DFT results

| crystal | space group | system | method | remark | result |
|---|---|---|---|---|---|
| InSc3S6 | Fdd2 | - | HSE06 with spin-orbit coupling | - | E_g,dir − E_g (HSE06+SOC) 0.00 eV; HSE06 energy gap without minus with spin-orbit interaction 0.02 eV |
| W2C | Pbcn | interstitial H | r2SCAN | - | H–host binding energy for a single guest atom -0.69 eV; relaxation volume of one H interstitial 1.3 Å³; net spin moment change of the simulation cell after inserting one hydrogen atom 0.00 μ_B |
| SnAlAgSe4 | I-4 | pair: Al Sn | a learned potential, in random cells that it relaxed and DFT didn't | - | ordering energy from a machine-learning potential, with cells relaxed by the potential rather than by DFT 17 meV per atom |
| YCBr | C2/m | - | r2SCAN+rVV10 | - | mass density 4.67 g/cm3; decomposition energy ΔE_d (compound minus competing phases) -9 meV per atom; atomization energy per atom 5.82 eV atom⁻¹; density of states at the Fermi level 0.24 per eV per atom |
| CsCl-type InLa | Pm-3m | (211) face | r2SCAN | - | workfunction 2.99 eV |
| Zr4GaN2 | Cmcm | (130) surface | RPBE | on (130), next to Ga and Zr | RPBE energy barrier for N2 dissociation from the molecularly adsorbed state 1.24 eV; RPBE dissociative adsorption energy of N2 (adjacent fragments) -3.72 eV |
| Ge2Se3 | R-3m | - | optB86b-vdW | - | mass density 5.71 g/cm3; decomposition energy ΔE_d (compound minus competing phases) 20 meV per atom; density of states at the Fermi level 0.48 per eV per atom |
| CuPt-ordered Ga0.5Al0.5As | - | temperature: 300, doping: 20 | r2SCAN with spin-orbit coupling | - | electron conductivity effective mass m*_c (n = 10²⁰ cm⁻³, T = 300 K) 0.22 m_0; peak thermoelectric power factor (PF) for electrons at 300 K with a constant relaxation time of 10 fs 1.2 μW/(cm K²); n-type PF_max (best axis, 300 K, τ = 10 fs) 1.5 μW/(cm K²); p-type conductivity mass at 300 K and a doping level of 10²⁰ cm⁻³ 0.53 m_0; (S²σ)_max for hole doping (CRTA, τ = 10 fs, T = 300 K) 7.5 μW/(cm K²); p-type PF_max (best axis, 300 K, τ = 10 fs) 7.6 μW/(cm K²) |
| Bi2LaLi2Na | P-3m1 | - | HSE06 | - | theoretical smallest direct gap 1.28 eV; theoretical electronic band gap E_g with SOC included 0.00 eV |
| W2Li2O7 | P-1 | - | r2SCAN | - | E_f -2.38 eV atom⁻¹ |
| CrCu16Ba7O16 | I-42m | - | r2SCANh | - | theoretical band gap 2.12 eV |
| CaScO(BO3) | Pnma | - | r2SCAN | - | E_f -3.36 eV atom⁻¹ |
| YLi3N2 | Ia-3 | - | r2SCAN | - | bulk elastic modulus 86 GPa |
| Pd5Mn3 | Cmmm | - | r2SCAN | - | elongation of the equilibrium crystal habit 1.02; flatness of the crystal's equilibrium form 1; mean surface energy of the equilibrium morphology 1.64 J/m^2; ΔE_f (5 nm particle) -0.285 eV atom⁻¹; equilibrium morphology sphericity 0.94 |
| Pd4LaAs2 | P4_2/mnm | - | r2SCAN | - | elastic shear modulus 44 GPa; Young's modulus 119 GPa |
| ordered Cd0.125Zn0.875O | Cm | - | HSE06 | - | net magnetic moment μ 0.00 μB per atom |